Q: What does r²SCAN+rVV10 give for one Sb atom on free-standing nanoporous graphene with a H-terminated one-ring pore (6 C atoms removed, 6 rim atoms each bonded to one H) (transition-state structure for through-plane migration across the sheet)?
A: The d⊥ from the sheet mid-plane is 1.05 angstrom, the electrons lost by Sb according to Bader charge analysis is 0.52 e, the Hirshfeld magnetic moment of Sb is 0.58 μ_B, the net magnetic moment (spin) is 1 μ_B, the shortest Sb–C interatomic distance is 2.20 angstrom and the sheet deformation energy is 2.59 eV.

Q: What does harmonic transition-state theory on optB88-vdW//rev-vdW-DF2 give for the elementary step CH3CHCH3* → CH3CHCH2* + H* on the Al-terminated (110) surface of γ-TiAl (remark: the same calculation in rev-vdW-DF2 missed its lab check on barriers)?
A: The lg(k_fwd/s⁻¹) at 200 °C is 3.3, the lg(k_fwd/s⁻¹) at 300 °C is 5.0, the lg(k_fwd/s⁻¹) at 400 °C is 6.1 and the log10 of the reverse rate constant in s⁻¹ at 300 °C, per site at unit coverages is 3.6.

Q: What does r²SCAN on r²SCAN+rVV10 geometries give for an N atom (in a molecule with no bond to the surface; bonded to 2 C and Zr; one of 4 alike) of intact adsorbed Zr(NEtMe)4 on CH3-terminated amorphous SiO2 (4.1 Si-CH3 nm⁻²) (adsorbed at an areal density of 0.69/nm²) (remark: one small patch, and a learned potential made the glass)?
A: The Bader charge on N in the ground state is -1.31 e, the Q_Bader of N (final state, incl. core-hole charge) is -1.21 e, the ΔN_Bader of the adsorbate (core-hole state minus ground state, overestimates charge transfer) is 0.06 and the spread of initial-state N 1s binding-energy shifts over like sites (maximum minus minimum) is 0.37 eV.

Q: What does rev-vdW-DF2//r²SCAN+rVV10 give for the etch step (*Si)2(*SiH)GeH + H2O(g) → (*Si)(*SiH)GeH(OH) + *SiH (H2O breaking the Ge-Si back bond) on Si0.5Ge0.5(100)-(2×1), with one H on each dimer atom (at a site where one Ge atom starts bonded to H at 1.54, Si at 2.40, Si at 2.41, Si at 2.44 Å, 1.22 nm² cell) (remark: not checked against measurements; one random arrangement of the alloy)?
A: The adsorption energy of the unreacted molecule (negative = exothermic) is -0.21 eV and the energy of the product relative to the separated reactants is 0.64 eV.

Q: What does r²SCAN+rVV10 give for the reaction Ta(NtBu)(NMe2)3 → C10H26N4Ta* + H* (by C-H scission; Ta(NtBu)(NMe2)3 = (tert-butylimido)tris(dimethylamido)tantalum) at a full inhibitor layer of aniline (bound by aniline → C6H6N* + ½ H2; 2.0 per nm²) on bare W(110) (1.48 nm² cell)?
A: The q_Bader of the reacting W atom at the transition state is 0.21 e, the q_Bader of the reacting C atom at the transition state is 0.21 e and the q_Bader of the reacting H atom at the transition state is -0.18 e.

Q: What does r²SCAN+rVV10 give for the band of the scissor of NH2 bonded to Ga (the 3rd highest in wavenumber of 4 such; 2 modes per cell) on GaN(0001) with NH3 on one quarter of the topmost Ga atoms and NH2 on all the others (computational cell 1.0 nm² in area) (remark: not checked against measurements; the slab has an unscreened polarization field)?
A: The IR intensity per cell with the field normal to the surface is 0.0 km/mol.

Q: What does HSE06 on r²SCAN geometries give for an H atom (neighbours Zn at 1.67 Å (which has 3 O), Zn at 1.68 Å (4 O); nearest O at 2.91 and 2.95 Å) at an O vacancy holding one H (charge 0; as H on metal; the missing O was bonded to 1 In and 2 Zn; nearest metals Zn at 1.8 Å, Zn at 2.2 Å, Zn at 2.8 Å, In at 3.0 Å and Zn at 3.3 Å) in amorphous In-Ga-Zn oxide (In:Ga:Zn = 1:1:2) (remark: a learned potential made the glass; it may ionize in a larger cell; this form is never the stable one in HSE06)?
A: The s-orbital spin population in the atom's PAW sphere is 0.006 electrons.

Q: What does PBEsol on r²SCAN+rVV10 geometries give for a NaCl-type SrO–BaO superlattice with (001) orientation (2/2 cation monolayers per period, no external stress, P4/nmm phase, a ≤ b in pseudocubic notation) (remark: this method missed its lab check)?
A: The optical dielectric constant along the a axis is 4.12, the high-frequency dielectric constant along b is 4.12 and the cc component of the high-frequency dielectric tensor ε∞ is 4.07.

Task: estimate the optB88-vdW//rev-vdW-DF2 result for the reaction CH3C(CH)C(CH2)CH3* + O* → CH3C(C)C(CH2)CH3* + OH* on the Ru(0001) surface (remark: not checked against measurements).
Answer: reaction energy E_rxn, non-interacting separate adsorbates 0.39 eV

Task: estimate the r²SCAN with HSE06 band edges result for N_O in tetragonal PbTiO3 (space group P4mm, no. 99) (substituting at Wyckoff site 2c with 2 Ti around it at a mean 1.97 Å, best-case growth environment for doping, N at -1.03 eV and O at -2.69 eV versus their elemental reservoirs) (remark: not checked against measurements).
Answer: formation energy at the VBM for charge state +3 1.55 eV, formation energy at the VBM for charge state +2 1.87 eV, formation energy at the VBM for charge state +1 3.07 eV, formation energy at the VBM for charge state 0 3.32 eV, formation energy at the VBM for charge state -1 3.97 eV and midgap formation energy 2.44 eV

Task: estimate the DFT (r2SCAN) result for a Ga atom (bonded to 4 O; 3.43 Å from the defect) at interstitial H (charge -1; as H on metal; nearest metals Ga at 1.7 Å, Ga at 2.0 Å, Zn at 2.9 Å, Ga at 2.9 Å and Ga at 3.4 Å) in low-density a-InGaZnO4 (ρ = 5.53 g/cm³) (remark: not checked against measurements; a learned potential made the glass; usually not the lowest form at this charge; includes a lasting rearrangement of the glass; without the cell's charged background, about 0.2 eV higher per unit of positive charge; with the core hole its sign may differ).
Answer: initial-state Ga 1s core-level binding energy shift relative to the Ga average in the defect-free film 0.16 eV and initial-state contribution to the Ga 1s binding energy shift, referenced to the same atom with no defect present -0.10 eV

Q: What does DFT (PBEsol) give for wz-ZnO with a cation-site Mg concentration of 16.7% ((0001) film, +1% biaxial strain, one Zn40Mg8O48 SQS) (remark: not checked against measurements)?
A: The electromechanical coupling factor kt² is 11.5 %.

Task: estimate the rev-vdW-DF2//PBE0-D3(BJ) result for the gas-phase reaction SiI3CH2CHCH2 → SiI2CHCHCH2 + HI (remark: not checked against measurements).
Answer: ΔH_298K of reaction 252.3 kJ mol⁻¹

Q: What does DFT (r2SCAN) give for LuGe2 (space group Cmcm, no. 63) (relaxed using the r2SCAN functional, c the shortest axis and b the longest)?
A: The G/A (ballistic) across (111) is 0.634 ×10¹⁵ S/m².

Task: estimate the HSE06+rVV10 on r²SCAN+rVV10 geometries result for Co single atom on pristine GaSe monolayer, free-standing (remark: the same calculation in r2SCAN+rVV10 missed its lab check).
Answer: adsorption energy at the most stable site, relative to the isolated atom (positive = bound) 2.57 eV and energy of the transition state for crossing the sheet, with the free atom as zero -0.97 eV

Q: What does DFT (r2SCAN) give for an In atom (bonded to 5 O; to 6 O without the defect; 2.38 Å from the defect) at an O vacancy (charge 0; the missing O was bonded to 3 In; nearest metals In at 2.0 Å, Zn at 2.2 Å, In at 2.4 Å, In at 2.5 Å and In at 2.9 Å) in In-Ga-Zn oxide (amorphous, 5:1:3 metal atomic ratio) (remark: not checked against measurements; a learned potential made the glass; the structure isn't a minimum in HSE06; it may ionize in a larger cell; with the core hole its sign may differ)?
A: The initial-state In 1s core-level binding energy shift relative to the In average in the defect-free film is 0.26 eV and the initial-state contribution to the In 1s binding energy shift, referenced to the same atom with no defect present is 0.34 eV.

Q: What does binary-encounter-Bethe (BEB) theory on Hartree-Fock orbitals with an ωB97M-V threshold give for gaseous TiCl3I (name: trichloroiodotitanium) (remark: not checked against measurements; Hartree-Fock's electronic state may differ from DFT's)?
A: The maximum total ionisation cross section by electron impact is 16.6 Å² and the electron energy at which the ionization cross section peaks is 68 eV.

Task: estimate the r²SCAN+rVV10 result for tetragonal Hf0.5Zr0.5O2 in P42/nmc with La at 6.25% and Ti at 3.12% of the cation sites and O vacancies at 1.56% of the O sites for charge neutrality (zero stress, one Zr15Hf14La2TiO63 special quasirandom structure (SQS)).
Answer: average volume per cation 33.93 Å³

Task: estimate the rev-vdW-DF2 result for the bond-breaking step that turns adsorbed AlCl4 into adsorbed AlCl3 plus chlorine adatom on Al/Ni-terminated NiAl(110) (remark: this method puts whole depositions too far uphill).
Answer: reaction energy E_rxn, non-interacting separate adsorbates -0.41 eV

Task: estimate the DFT (r2SCAN) result for a Ga atom (neighbours O at 1.79, 1.84 and 1.89 Å; H at 1.70 Å; nearest metal Zn at 2.90 Å; 1.7 Å from the defect) at an O vacancy holding one H (charge 0; as H on metal; the missing O was bonded to 2 Ga and 2 Zn; nearest metals Zn at 1.9 Å, Ga at 2.1 Å, Ga at 2.1 Å, Zn at 2.3 Å and Zn at 3.2 Å) in amorphous gallium zinc oxide with an atomic Ga:Zn ratio of 1:1 (remark: a learned potential made the glass; this form is never the stable one in HSE06).
Answer: s-orbital spin population in the atom's PAW sphere 0.002 electrons, p-electron spin moment of the atom within its PAW sphere 0.004 electrons and d contribution to the atomic spin moment inside the PAW sphere 0.001 electrons

Q: What does r²SCAN+rVV10 give for wurtzite AlN with Be on 25% of the cation sites and Si on 25% of the cation sites (stress-free, one quasi-random Al24Be12Si12N48 cell) (remark: this method missed its lab check)?
A: The in-plane optical dielectric constant (perpendicular to c) is 4.31 and the out-of-plane optical dielectric constant (parallel to c) is 4.48.

Task: estimate the ωB97M-V/SMD//B3LYP-D4 result for aqueous-phase scission of the silicon–germanium bond in SiH(OH)2-GeH3 (a molecular model for SiGe) by the HF2⁻ ion (with 3 extra explicit water molecules and 1 M etchant, via an associative route) (remark: this method missed its lab check).
Answer: product complex (PC) electronic energy relative to infinitely separated reactants -153.8 kJ mol⁻¹

Task: estimate the LAK on r²SCAN geometries result for an O atom (bonded to 4 Zn; 3.16 Å from the defect) at an O vacancy holding one H (charge -1; as H on metal; the missing O was bonded to 1 In and 3 Zn; nearest metals In at 1.4 Å, Zn at 1.8 Å, Zn at 2.1 Å, Zn at 2.7 Å and Zn at 3.3 Å) in amorphous indium zinc oxide with an atomic In:Zn ratio of 1:3 (remark: such values missed their lab check; a learned potential made the glass; it may ionize in a larger cell; metals trap two of the electrons, and in HSE06 such forms are almost never as stable as charge +1).
Answer: C_Q (e²qQ/h) of ¹⁷O 1.65 MHz

Task: estimate the scalar-relativistic r²SCAN result for a homonuclear pair of neutral boron atoms in isolation (lowest-lying state found, unrestricted orbitals).
Answer: ⟨S**2⟩ at r = 0.6 Å 0.00, ⟨S**2⟩ at r = 0.7 Å 0.00, ⟨S**2⟩ at r = 0.8 Å 0.00, ⟨S**2⟩ at r = 0.9 Å 0.00, ⟨S**2⟩ at r = 1 Å 6.00 and ⟨S**2⟩ at r = 1.1 Å 6.00